CH3NC on Si-terminated MnP-type RhSi(011), axes b < a < c
functional: RPBE//rev-vdW-DF2
remark: the same calculation in rev-vdW-DF2 missed its lab check
energy of formation from CH4(g), NH3(g) and H2(g): 3.72 eV